Simulation summary

Co (Fm-3m), interstitial Ar, ferromagnetic, most stable site, Ar next to 4 Co by RPBE -> shortest argon-cobalt distance 2.10 Å, Ar offset from the nearest ideal Co position 1.54 Å